{"compound": "LiGaSSe", "system": "free-standing 2D crystal, at the lattice parameters of InGaSSe", "method": "PBE+D4", "remark": "doubtful", "ionization energy [eV]": 3.4}
{"compound": "GeTaVS6", "system": "free-standing 2D crystal, at the lattice parameters of SnTaVS6", "method": "LDA", "ionization energy [eV]": 6.0}
{"compound": "SnGeS2", "system": "free-standing 2D crystal, at the lattice parameters of SnGeSe2", "method": "PBE", "remark": "doubtful", "ionization energy [eV]": 5.4}
{"compound": "AlBAs2", "system": "free-standing 2D crystal", "method": "PBE", "ionization energy [eV]": 5.1}
{"compound": "HfTiS2Se2", "system": "free-standing 2D crystal, uniaxial strain εxx = +2.4%, x ∥ shortest lattice vector", "method": "r2SCAN", "ionization energy [eV]": 5.9}
{"compound": "InGaSSe", "system": "free-standing 2D crystal, biaxial in-plane strain ε = +0.75%", "method": "HSE06@PBE", "ionization energy [eV]": 6.4}
{"compound": "GaN (gallium(III) nitride)", "system": "free-standing 2D crystal", "method": "PBE+D3", "ionization energy [eV]": 5.3}
{"compound": "Sn3S2Se4", "system": "free-standing 2D crystal, biaxial in-plane strain ε = +0.8%", "method": "optB88-vdW", "remark": "doubtful", "ionization energy [eV]": 6.3}
{"compound": "MoS2 (molybdenum(IV) sulfide)", "system": "free-standing 2D crystal", "method": "BLYP", "ionization energy [eV]": 5.6}
{"compound": "SnMgO2", "system": "free-standing 2D crystal", "method": "PBE", "remark": "doubtful", "ionization energy [eV]": 3.8}
{"compound": "Ga2SeS", "system": "free-standing 2D crystal, biaxial in-plane strain ε = +1.5%", "method": "PBE", "remark": "doubtful", "ionization energy [eV]": 5.8}
{"compound": "MoSeTe", "system": "sheet", "method": "WC", "remark": "doubtful", "ionization energy [eV]": 5.6}
{"compound": "HfSnSSe3", "system": "sheet, +1.5% biaxial strain in its plane", "method": "HSE06", "ionization energy [eV]": 6.4}
{"compound": "HfZrN2I2", "system": "free-standing 2D crystal", "method": "HSE06@PBE", "remark": "doubtful", "ionization energy [eV]": 5.4}
{"compound": "P", "system": "sheet, +0.8% biaxial strain in its plane", "method": "vdW-DF-C09", "ionization energy [eV]": 5.0}
{"compound": "Sb4Se3Te3", "system": "free-standing 2D crystal", "method": "r2SCAN", "remark": "doubtful", "ionization energy [eV]": 5.1}
{"compound": "SnSe", "system": "sheet", "method": "r2SCAN", "remark": "doubtful", "ionization energy [eV]": 6.4}
{"compound": "BiGaTe3", "system": "free-standing 2D crystal", "method": "LDA", "remark": "doubtful", "ionization energy [eV]": 4.4}
{"compound": "W2MoS5Se", "system": "free-standing 2D crystal, uniaxial strain εxx = +0.5%, x ∥ shortest lattice vector", "method": "HSE06@PBE", "remark": "doubtful", "ionization energy [eV]": 6.0}
{"compound": "WSSe", "system": "free-standing 2D crystal", "method": "HSE06@PBE", "remark": "doubtful", "ionization energy [eV]": 6.0}
{"compound": "GeP (germanium monophosphide)", "system": "free-standing 2D crystal, biaxial in-plane strain ε = +1.5%", "method": "HSE06", "ionization energy [eV]": 6.1}
{"compound": "GeTiO3", "system": "sheet", "method": "r2SCAN", "ionization energy [eV]": 6.0}
{"compound": "SnScSbTe4", "system": "free-standing 2D crystal", "method": "BLYP", "remark": "doubtful", "ionization energy [eV]": 4.4}
{"compound": "SbScSe2Te", "system": "sheet", "method": "PBEsol", "remark": "doubtful", "ionization energy [eV]": 4.7}